Task: estimate the r2SCAN+rVV10 result for a single Y atom on free-standing monolayer 1H-MoS$_2$ doped with O at both S sites of one column (at the preferred binding site).
Answer: magnitude of z relative to the sheet midplane 2.63 angstrom, Bader effective charge of Y, positive for electron loss 1.85 e, Hirshfeld magnetic moment of Y 0.13 μ_B, total magnetisation 1 μ_B, shortest Y–O distance d$_{min}$ 1.97 angstrom and shortest Y–S distance d$_{min}$ 2.59 angstrom

Q: What does r2SCAN+rVV10 give for Mn adatom on freestanding pristine h-BN monolayer, biaxially stretched by 6% (saddle-point geometry for through-sheet diffusion)?
A: The magnitude of z relative to the sheet midplane is 0.00 angstrom, the Bader effective charge of Mn, positive for electron loss is 0.95 e, the Hirshfeld magnetic moment of Mn is 2.98 μ_B, the total magnetisation is 3 μ_B, the shortest Mn–N distance d$_{min}$ is 1.93 angstrom and the shortest Mn–B distance d$_{min}$ is 1.99 angstrom.

Q: What does r2SCAN+rVV10 give for one Sc atom on free-standing monolayer h-BN with a four-atom hole (one N and its three neighbours) whose 6 rim atoms each carry one H (at its deepest site) (remark: a lower state that displaces an atom of the sheet isn't counted)?
A: The magnitude of z relative to the sheet midplane is 1.74 angstrom, the Bader effective charge of Sc, positive for electron loss is 0.46 e, the Hirshfeld magnetic moment of Sc is 0.66 μ_B, the total magnetisation is 1 μ_B, the shortest Sc–N distance d$_{min}$ is 2.35 angstrom and the shortest Sc–B distance d$_{min}$ is 2.64 angstrom.

Q: What does r2SCAN+rVV10 give for one Si atom on isolated single-layer h-BN with a tetravacancy (N + 3 nearest neighbours) whose 6 rim atoms are O-substituted (as landed)?
A: The separation from the middle plane of the host sheet is 1.31 angstrom, the Bader net charge Q_Si is 0.99 e, the minimum Si(guest)–O(sheet) distance is 1.88 angstrom, the minimum Si(guest)–B(sheet) distance is 2.06 angstrom and the maximum displacement d$_{max}$ of any atom in the sheet is 0.54 angstrom.